Computed values

According to r2SCAN, a neutral V_Tl center (site 2 of 2) in Br4InRbTl2 (P2/m, No. 10) (32-atom host supercell, chemical potentials taken from the elemental phases) (remark: doubtful: it includes the strain energy of another functional's geometry) has an energy of formation of 1.63 eV.

At the B3LYP level, a neutral O interstitial in Na2PdH4 (I4/mmm) (28-atom cell) shows a calculated largest Eg near the Fermi energy of 3.941 eV and a calculated energy gap between occupied and unoccupied states of 3.941 eV.

According to r²SCAN+D3(BJ), Br6GeSc6Si2 (C2/m, No. 12) has a volumetric mass density of 3.990 g/cc, a ⟨dNN⟩ of 2.719 Å, an a of 6.639 Å, a unit cell dimension b of 11.50 Å, a lattice constant c of 9.826 Å and an interaxial angle β in the conventional cell of 103.0 deg.

At the HSEsol level, the (110) face of N5TaY4 (I4, No. 79) (5.3 Å thin film) shows a density of states within about 0.2 eV of the Fermi energy of 0.407 states/eV per atom.

At the r2SCAN level, the (110) face of HfMoO4 (I4_1/amd, No. 141) (7.0 Å thin film) shows an EA of 2.72 eV.

At the PBEsol level, the (100) face of Mn4NbP2 (P4_2/mnm, No. 136) (16.7 Å thin film) (remark: doubtful) shows a specific surface energy of 2.62 J/m2.

According to HISS, the (10-11) face of Bi2O6Sr (P6_3/mcm, No. 193) (8.8 Å thin film) has an ionization potential of 9.16 eV.

According to r2SCAN, the (110) surface of SrHN (I4mm) (10.6 Å film) has a specific surface energy of 0.27 J/m2.

According to PBEsol, AlAu2Ti5 (I4/mmm, No. 139) (remark: without LO-TO splitting) has a highest-frequency Γ mode without LO–TO splitting of 309 cm-1.

At the r2SCAN level, the (100) face of AsScSr (P4/nmm, No. 129) (6.4 Å thin film) (remark: doubtful) shows a WF of 3.07 eV.

According to r2SCAN, a neutral H interstitial in Cr3GaHfSe8 (R3m) (26-atom cell, from the pure elements) has an energy of formation of 0.92 eV.

According to r2SCAN, a neutral La-on-Y antisite (site 1 of 2) in La12Y3In (P4/mmm) (32-atom cell) has a density of states within about 0.4 eV of the Fermi energy of 1.407 states/eV per atom.

At the HSE06 level, the (110) face of CsCl-type CdLu (15.3 Å thin film) shows a calculated energy gap of 0.00 eV.

According to r2SCAN, a neutral As_i center in AsAuTe (Pnma, No. 62) (supercell of 24 atoms) has a greatest distance moved by any host atom of 1.075 Å.

At the HSE06 level, As2GaIn (I-42m, No. 121) shows a calculated largest Eg near the Fermi energy of 0.748 eV and a calculated energy gap between occupied and unoccupied states of 0.748 eV. Experimentally, Ga0.5In0.5As (alloy, F-43m) has a band gap of 0.81 eV.

According to r2SCAN, the (100) face of Ba2Cu4Zn5 (C2/m, No. 12) (10.2 Å thin film) has a ⟨dNN⟩ of 2.544 Å, a height difference between the highest and lowest nuclei in the film of 9.764 Å and a shortest interatomic distance of 2.343 Å.